At the r²SCAN level, Ba7Pd2In2 (Cmmm) shows an absorption cross section per unit volume of a small sphere in water from 400 to 700 nm of 27 μm²/μm³ and an absorption cross section per unit volume of a small sphere in water from 700 to 1350 nm of 9.2 μm²/μm³. According to r2SCAN shifted to the HSE06 gap, orthorhombic TlCuZrF7 (Cmcm, orthorhombic) has a refractive index along the a axis at 589 nm of 1.63, a refractive index nb at 589 nm of 1.59 and a nc(589 nm) of 1.60.